Calculated properties

Formula & Symmetry & Case & Theory & Result & observed \\
\hline
bcc potassium & - & at 4 GPa & PBE & near-Fermi-level density of states (DOS, window half-width ≈ 0.2 eV) 0.683 states/eV per atom; mean magnitude of the group velocity on the Fermi surface 7.735 10⁵ m/s; Voigt–Reuss–Hill shear modulus 2.85 GPa; isotropic Young's modulus in the Voigt–Reuss–Hill (VRH) scheme 8.09 GPa; C11 17.74 GPa; C12 15.76 GPa & K (Im-3m) at ambient pressure: C11 = 3.69 GPa (single crystal, 298 K); K (bcc, Im-3m) at ambient pressure: shear modulus = 1.3 GPa, Young's modulus = 3.53 GPa (90 K), C12 = 3.14 GPa (single crystal, 298 K) \\
B2 VRu & Pm$\bar{3}$m & shear strain of +5.4% between the [001] and [110] directions & r2SCAN & near-Fermi-level density of states (DOS, window half-width ≈ 0.2 eV) 1.500 states/eV per atom; mean magnitude of the group velocity on the Fermi surface 3.188 10⁵ m/s; direction-averaged ω$_p$ 6.032 eV; orientation-averaged ρλ product 5.109 10⁻¹⁶ Ω m²; elastic strain energy 13.38 meV atom⁻¹; shear stress σ$_s$ 5.730 GPa & - \\